Simulation summary

| Crystal | Case | Theory | Remark | Result |
|---|---|---|---|---|
| α-cristobalite SiO2(101) surface with 4.9 single silanol groups per nm² | band of the Hf-Cl stretch of Cl bonded to Hf (one mode per cell) at the reacting site after the step O-HfCl3* + H2 → O-HfHCl2* + HCl (earlier: HfCl4 binds at O-H and loses Cl as HCl), 1.6 nm² cell | r²SCAN+rVV10 | the product may have lower forms | bond length averaged over the stretching bonds 2.319 Å; Cartesian force constant of the bonded pair projected onto the bond axis 14.4 eV/Å² |
| amorphous InGaZnO4 with a surface OH density of 6.9 nm⁻² | band of the antisymmetric Si-Cl stretch of Cl bonded to Si (3 modes per cell) at the reacting site after the step O-H* + Si2Cl6 → O-Si(SiCl3)Cl2* + HCl (SiCl3 = trichlorosilyl), 1.2 nm² cell | rev-vdW-DF2 | one small patch, and a learned potential made the glass; the product may have lower forms | bond length averaged over the stretching bonds 2.064 Å |
| pristine Ru(0001) | band of the symmetric Ru-C stretch of CH bonded to two C and Ru (one mode per cell) at the reacting site after the step RuCp2 → C10H9Ru* + H* (RuCp2 dissociates at a C-H bond of a ring), 1.0 nm² cell | PBEsol | the product may have lower forms | bond length averaged over the stretching bonds 2.171 Å |
| surface-hydroxylated α-Al2O3(1-102) with both non-bridging (4.1 nm⁻²) and bridging (4.1 nm⁻²) OH | band of the O-H stretch of hydrogen-bonded OH bonded to three Al (the 2nd highest in wavenumber of 3 such; one mode per cell) at the reacting site after the step O-H* + SiMe3(NMe2) → O-SiMe3* + HNMe2, 1.2 nm² cell | PBEsol | the product may have lower forms | bond length averaged over the stretching bonds 1.048 Å |
| (0001) face of beta-Si3N4 carrying 6.0 NH2 sites and 6.0 NH sites per nm² | band of the symmetric N-C stretch of CH3 bonded to N (one mode per cell) at the reacting site after the step N-Hf(NH2)(NMe2)2* + NH3 → N-Hf(NH2)2(NMe2)* + HNMe2 (earlier: Hf(NMe2)4 binds at N-H and loses NMe2 as HNMe2, then NH3 replaces the grafted group's NMe2 with NH2, releasing HNMe2), 1.5 nm² cell | rev-vdW-DF2 | the product may have lower forms | bond length averaged over the stretching bonds 1.452 Å |
| pristine Ir(111) | band of the symmetric C-H stretch of CH3 bonded to C (one mode per cell) at the reacting site after the step Ru(EtCp)2 → C14H17Ru* + H* (Ru(EtCp)2 dissociates at a C-H bond of an ethyl's CH3), 1.0 nm² cell | PBEsol | the product may have lower forms | bond length averaged over the stretching bonds 1.104 Å |
| hydroxylated m-HfO2(-111) with 2.3 terminal and 2.3 bridging OH groups per nm² | band of the Hf-O stretch of O bonded to two Hf and Ru (the lower in wavenumber of 2 such; one mode per cell) at the reacting site after the step O-H* + RuCp2 → O-Ru(C5H5)* + CpH, 1.3 nm² cell | rev-vdW-DF2 | the product may have lower forms | bond length averaged over the stretching bonds 2.054 Å |
| pristine Mo(110) | band of the C-C stretch of C bonded to two C and two Mo (mixed with the bend of CH bonded to two C and two Mo; C-C stretch of CH bonded to two C and Mo; one mode per cell) at the reacting site after the step C5H5* → C5H4* + H* (earlier: Cp is adsorbed alone), 1.1 nm² cell | r²SCAN+rVV10 | the product may have lower forms | bond length averaged over the stretching bonds 1.449 Å; Cartesian force constant of the bonded pair projected onto the bond axis 22.7 eV/Å²; band composition (share of the assigned motion) 34 % |
| clean p(2×2)-reconstructed Si(100) surface with asymmetric dimers | band of the Si-N stretch of N bonded to two C and Si (mixed with the symmetric N-C stretch of CH3 bonded to N; one mode per cell) at the reacting site after the step SiMe3(NMe2) → SiMe3* + NMe2*, 1.2 nm² cell | rev-vdW-DF2 | the product may have lower forms | bond length averaged over the stretching bonds 1.744 Å |
| AlN(10-10) fully covered with Al–NH2 and N–H groups (one adsorbate per top-layer Al or N) | band of the Al-N stretch of NH2 bonded to Al (mixed with the motion of the slab's own bonds; the lower in wavenumber of 2 such; 5 modes per cell) at the reacting site before the step N-H* + MoO2Cl2 → N-MoO2Cl* + HCl, 0.9 nm² cell | PBEsol | - | bond length averaged over the stretching bonds 1.843 Å |